DFT results

[r2SCAN+SOC] SrPdAs [P6₃/mmc, no. 194], lattice parameters set to SrPdP values: near-Fermi-level density of states (DOS, window half-width ≈ 0.2 eV) = 0.499 states/eV per atom
[r2SCAN+D3(BJ)] W₂Ti [Cmmm, no. 65]: near-Fermi-level density of states (DOS, window half-width ≈ 0.2 eV) = 1.040 states/eV per atom
[DFT-PBEsol] ZnPdP [F4̄3m, no. 216]: near-Fermi-level density of states (DOS, window half-width ≈ 0.2 eV) = 0.428 states/eV per atom, average electron speed at the Fermi level = 7.226 10⁵ m/s, orientationally averaged unscreened plasma frequency = 6.313 eV, ρ0λ averaged over transport directions = 9.306 10⁻¹⁶ Ω m²
[HSE03] Hf₂AlSi₂ [Immm, no. 71]: near-Fermi-level density of states (DOS, window half-width ≈ 0.2 eV) = 0.350 states/eV per atom, G_Hill = 87.43 GPa, Young's modulus E in the Hill approximation = 218.5 GPa, Poisson's ratio (Voigt–Reuss–Hill average) = 0.249, longitudinal wave speed cL in a polycrystal = 5.471 km s⁻¹, transverse acoustic velocity vT in polycrystalline form = 3.161 km s⁻¹
[r2SCAN+rVV10] VNi [P21/m], -0.8% uniaxial strain along [010]: near-Fermi-level density of states (DOS, window half-width ≈ 0.2 eV) = 1.153 states/eV per atom, average electron speed at the Fermi level = 2.602 10⁵ m/s, strain energy Es = 0.747 meV per atom, uniaxial stress (tension positive) = -2.632 GPa
[DFT-PBEsol] SnTi₂O [Cmmm, no. 65]: near-Fermi-level density of states (DOS, window half-width ≈ 0.2 eV) = 0.394 states/eV per atom, average electron speed at the Fermi level = 3.732 10⁵ m/s
[DFT (LDA)] VTaSi [P4/nmm, no. 129]: near-Fermi-level density of states (DOS, window half-width ≈ 0.2 eV) = 0.803 states/eV per atom
[optB86b-vdW] CaLiScIn [F-43m]: near-Fermi-level density of states (DOS, window half-width ≈ 0.2 eV) = 0.716 states/eV per atom, average electron speed at the Fermi level = 3.051 10⁵ m/s
[r2SCAN+SOC] CaAuGe [P6₃/mmc, no. 194]: near-Fermi-level density of states (DOS, window half-width ≈ 0.2 eV) = 0.711 states/eV per atom
[hybrid DFT (HSE06)] PtCu₄ [I4/m, no. 87]: near-Fermi-level density of states (DOS, window half-width ≈ 0.2 eV) = 0.239 states/eV per atom
[r2SCAN-L] IrPt₃ [Pmmm, no. 47]: near-Fermi-level density of states (DOS, window half-width ≈ 0.2 eV) = 1.636 states/eV per atom, average electron speed at the Fermi level = 2.922 10⁵ m/s
[DFT (LDA)] Hf₃ZrCN₃ [Pm3̄m, no. 221], (110) in-plane biaxial strain of +1.6%: near-Fermi-level density of states (DOS, window half-width ≈ 0.2 eV) = 0.282 states/eV per atom
[DFT-PBEsol] YAgGe [P63mc]: near-Fermi-level density of states (DOS, window half-width ≈ 0.2 eV) = 0.154 states/eV per atom, orientationally averaged unscreened plasma frequency = 1.785 eV, free-carrier plasma energy in the ab plane = 1.998 eV, Drude plasma frequency for light polarized along c = 1.255 eV, ρ0λ averaged over transport directions = 74.77 10⁻¹⁶ Ω m², in-plane ρ0 × λ (⊥ c) = 62.13 10⁻¹⁶ Ω m²
[PBEsol+D3] Ga₄AsBi₃ [P4̄3m, no. 215]: near-Fermi-level density of states (DOS, window half-width ≈ 0.2 eV) = 0.080 states/eV per atom
[r2SCAN-L] ScAu₅ [P4/mmm, no. 123]: near-Fermi-level density of states (DOS, window half-width ≈ 0.2 eV) = 0.380 states/eV per atom
[WC+SOC] Fe₄HfSi₃ [P4/mmm, no. 123], (001) in-plane biaxial strain of -3%, no out-of-plane cell relaxation (remark: doubtful: the average over energy may be far from the value at the Fermi level itself, and can even change the other way): near-Fermi-level density of states (DOS, window half-width ≈ 0.2 eV) = 0.295 states/eV per atom
[hybrid DFT (HSE06)] LaAgPdAu [Pmmm, no. 47], lattice parameters set to LaRhPdAu values: near-Fermi-level density of states (DOS, window half-width ≈ 0.2 eV) = 0.560 states/eV per atom, average electron speed at the Fermi level = 4.988 10⁵ m/s
[r2SCAN+rVV10] infinite-layer CaFeO₂ [P4/mmm, no. 123], lattice parameters set to CaCuO₂ values: near-Fermi-level density of states (DOS, window half-width ≈ 0.2 eV) = 0.304 states/eV per atom, average electron speed at the Fermi level = 3.947 10⁵ m/s, spin polarization around the Fermi energy = -65.23 %, largest on-site spin moment = 3.179 μ_B
[r2SCAN+SOC] Zr4Nb3 [I4/mmm]: near-Fermi-level density of states (DOS, window half-width ≈ 0.2 eV) = 1.825 states/eV per atom
[OFR2] CaRuIrAs₂ [I4̄m2, no. 119]: near-Fermi-level density of states (DOS, window half-width ≈ 0.2 eV) = 0.373 states/eV per atom
[rVV10] Hf2TiSe4Te2 [P3m1]: near-Fermi-level density of states (DOS, window half-width ≈ 0.2 eV) = 0.283 states/eV per atom
[optB88-vdW] Y2InS [R-3m], on the lattice of Sc2InS: near-Fermi-level density of states (DOS, window half-width ≈ 0.2 eV) = 0.480 states/eV per atom
[vdW-DF2] Ir₅Pt [Cmmm, no. 65]: near-Fermi-level density of states (DOS, window half-width ≈ 0.2 eV) = 1.294 states/eV per atom
[r2SCAN+rVV10] TaB₂ [R3̄m, no. 166]: near-Fermi-level density of states (DOS, window half-width ≈ 0.2 eV) = 0.363 states/eV per atom, average electron speed at the Fermi level = 6.258 10⁵ m/s